We ran DFT-PBEsol on ordered Si₀.₇₅Ge₀.₂₅O₂ [C2/m] and found that its mean Si-site bond distance (CN = 6) is 1.788 Å.
We ran PBE+D3(BJ) on Na4Au2CS [Amm2] and found that its ΔH_f is -0.2 eV per atom.